PBEsol predicts that Zr₄Pt₃NiGe₄ [R3m] has a calculated E_g (direct) of 1.274 eV.